Simulation summary

SevenNet-0+D3(BJ) (machine-learned potential) run on ordered BiSI0.5Cl0.5 (Pmn21, no. 31) finished: shear modulus (Hill average) = 8.26 GPa, Young's modulus (Hill average) = 22.06 GPa, highest zone-centre vibration of the computed cell = 269.2 cm⁻¹, energy of mixing from BiSCl and BiSI in the Pnma structure = 9.301 meV/atom, Poisson's ratio (Hill average) = 0.335
WC run on t-zirconia, (100) slab, film thickness 9.0 Å finished: computed band gap = 3.06 eV; vs experiment: bulk ZrO2 (tetragonal, P42/nmc): band gap = 5.8 eV
GGA-PBE run on TiSnS4 (Imma), (110) surface, 7.5 Å film (remark: doubtful: it includes the strain energy of another functional's geometry) finished: surface energy = 0.30 J/m²
GGA-PBEsol run on ScVB2 (Pmn21), (100) surface, 9.2 Å film finished: surface energy = 2.74 J/m²